We ran HSE06 on Fe_Hf in monoclinic HfO2 [P21/c] (charge +2, spin 3, about C1 symmetry, nucleus: Hf with 7 O at 2.02 to 2.23 Å, 3.91 Å from the atom with the most spin) (remark: hardly checked against measurements for such a metal; a lower, rearranged state exists; the isotropic part lacks core polarization) and found that its hafnium-177 hyperfine interaction tensor eigenvalue closest to zero is -4.78 MHz, its hafnium-177 hyperfine interaction tensor eigenvalue with the middle absolute value is -5.05 MHz and its ¹⁷⁷Hf A-tensor eigenvalue of largest magnitude is -5.26 MHz. When Ge_Hf in ordered Hf0.5Zr0.5O2 [Pc] (polar orthorhombic phase, Hf and Zr in alternate (001) planes, charge +1, spin 1/2, about C1 symmetry, nucleus: Hf with 7 O at 2.09 to 2.25 Å, 3.7 Å from the atom with the most spin) is calculated with HSE06 (remark: the isotropic part lacks core polarization), the hafnium-177 hyperfine interaction tensor eigenvalue closest to zero is -7.43 MHz, the hafnium-177 hyperfine interaction tensor eigenvalue with the middle absolute value is -7.93 MHz and the ¹⁷⁷Hf A-tensor eigenvalue of largest magnitude is -8.18 MHz.